Calculations on WV2N (space group C2/m, #12) with PET-OMat-S (machine-learned potential) yield a lowest optical phonon at the zone centre (negative if imaginary) of 169.4 cm⁻¹.

Calculations on ordered Zr2.5Ti0.5Sn (space group I4/mmm, #139) (sheared by +1.5% between the [001] and [110] axes) with DFT (PBEsol) yield a lowest optical phonon at the zone centre (negative if imaginary) of 29.27 cm⁻¹.

With r2SCAN+rVV10, we obtain for HfZrSe3Te (space group P3m1, #156) (under biaxial strain of +1% in the (0001) plane) a lowest optical phonon at the zone centre (negative if imaginary) of 22.46 cm⁻¹.

Calculations on AgCuIn4 (space group P4/mmm, #123) with DFT (r2SCAN) yield a lowest optical phonon at the zone centre (negative if imaginary) of 68.31 cm⁻¹.

With PET-OMat-S (machine-learned potential), we obtain for Be3Hg2ZnS6 (space group P3m1, #156) a lowest optical phonon at the zone centre (negative if imaginary) of 24.56 cm⁻¹.

With MEAM (force field), we obtain for B20 PtAl (space group P213) a lowest optical phonon at the zone centre (negative if imaginary) of 99.05 cm⁻¹.

With DFT (PBEsol), we obtain for Ir5Al4Ge (space group P4/mmm, #123) (-1% strain applied along the [110] axis) a lowest optical phonon at the zone centre (negative if imaginary) of 36.51 cm⁻¹.

With vdW-DF2, we obtain for La2Rh3Ge (space group R-3m, #166) a lowest optical phonon at the zone centre (negative if imaginary) of 54.69 cm⁻¹.

With DFT (PBEsol), we obtain for Ag2GaAlSe4 (space group I-4, #82) a lowest optical phonon at the zone centre (negative if imaginary) of 24.96 cm⁻¹.

Calculations on Rb4ClBr3 (space group Pm-3m) (-2.4% uniaxial strain along [110]) with BEEF-vdW yield a lowest optical phonon at the zone centre (negative if imaginary) of 28.15 cm⁻¹.

With PET-OMat-S (machine-learned potential), we obtain for ordered Sc2In0.5Al0.5 (space group P-6m2, #187) a lowest optical phonon at the zone centre (negative if imaginary) of 60.61 cm⁻¹.

Calculations on In2TlAl2Sb5 (space group Imm2, #44) with DFT-LDA yield a lowest optical phonon at the zone centre (negative if imaginary) of 26.06 cm⁻¹.